Calculated properties

Within HSE06 on r2SCAN+rVV10 geometries, layered hexagonal Al0.75Sc0.25N co-doped with 8.33 cat% Zn and 8.33 cat% Hf, held flat (σ = 0, single SQS configuration, Al28Sc12Hf4Zn4N48) (remark: not checked against measurements) is found to have an energy relative to the wurtzite phase of 74.0 meV per formula unit. Within HSE06 on r2SCAN+rVV10 geometries, layered hexagonal GaN co-doped with 12.5 cat% Sr and 12.5 cat% Zr, held flat (σ = 0, single SQS configuration, Ga36Sr6Zr6N48) (remark: not checked against measurements) is found to have an energy relative to the wurtzite phase of 330.2 meV per formula unit.